| formula | system | method | remark | isotropic HFCC of ²⁹Si [MHz] | b(²⁹Si) (A∥ = a + 2b) [MHz] |
|---|---|---|---|---|---|
| zinc-blende SiC | W dopant on a Si site, 3C polytype, charge +1, spin 1/2, about D2d symmetry, nucleus: Si with 4 C at 1.88 to 1.89 Å, 6.18 Å from the atom with the most spin, mean of 8 alike | PBEsol on HSE06 geometries | not a gapped ground state in this method; the isotropic part lacks core polarization | -2.15 | -0.17 |